First-principles data

crystal & space group & method & remark & result \\
\hline
MnPd$_8$Pt$_2$ & #12 & DFT (r2SCAN) & - & DOS at E$_F$ with SOC 1.20 per eV per atom \\
Cu$_2$CoF$_8$ & #2 & r2SCAN+U+rVV10 shifted to the HSE06 gap & - & calculated excess of the optical onset over the energy gap 0.00 eV; E$_{onset}$ (direct absorption, α = 10/μm) 0.79 eV; direct absorption coefficient at 589 nm 0.43 per μm; ideal solar cell efficiency for a 0.5 μm thick absorber with direct absorption only 17.9 % \\
Ta$_5$MnRu$_4$ & #123 & DFT (r2SCAN) & - & maximum ρλ over the transport axes 17.0 ×10⁻¹⁶ Ω m² \\
BaSr$_2$Au$_8$Sn$_3$ & #12 & DFT (r2SCAN) & - & calculated E$_g$^SOC 0.00 eV \\
SrInBi & #62 & r2SCAN+rVV10 & - & mean net atomic charge of Sr from Bader analysis 1.41 e; mean net atomic charge of In from Bader analysis -0.09 e; mean net atomic charge of Bi from Bader analysis -1.31 e \\
SO2Cl2 & Fdd2 & r2SCAN+rVV10 & - & volume per atom 20.7 Å³ per atom \\
MgMnZn$_6$ & #25 & DFT (r2SCAN) & metallic, and in good metals electrons carry most of the heat & B/G 2.16; v$_l$ 4.43 km s⁻¹; shear wave velocity 2.37 km s⁻¹; average acoustic velocity 2.65 km s⁻¹; Debye temperature T$_D$ 321 K; minimum lattice thermal conductivity κ$_{min}$ 0.85 W m⁻¹ K⁻¹ \\
Pb$_3$O(BO$_3$)F & #57 & r2SCAN+rVV10 & - & electron occupation of the 6s subshell per lead atom 1.8; mean energy of the filled lead 6s states measured from the valence band edge -5.70 eV; electron occupation of the 6p subshell per lead atom 1.0; mean energy of the filled lead 6p states measured from the valence band edge -3.10 eV; electron occupation of the 2p subshell per boron atom 1.0; mean energy of the filled boron 2p states measured from the valence band edge -4.74 eV \\
PdCu5Al2 & Pbam & DFT (r2SCAN) & - & real part of the dielectric constant at a wavelength of 633 nm -9.2; imaginary part of the dielectric function at 633 nm 6.1 \\
InB$_5$O$_8$(OH)$_2$ & #5 & hybrid DFT (HSE06) & - & calculated energy gap 6.65 eV \\
KCrSnO$_4$ & #6 & r2SCAN+U & - & average Bader volume of K 19.4 Å³; average Bader volume of Cr 8.1 Å³; average Bader volume of Sn 10.3 Å³; average Bader volume of O 15.0 Å³ \\
ZrNi$_{15}$Zn$_4$ & #123 & DFT (r2SCAN) & - & DOS at E$_F$ 0.61 per eV per atom \\